First-principles data

DFT (r2SCAN) gives triclinic O5 Si1 V2 in P-1, No. 2 a first-step mass uptake from ice of 8.6 %.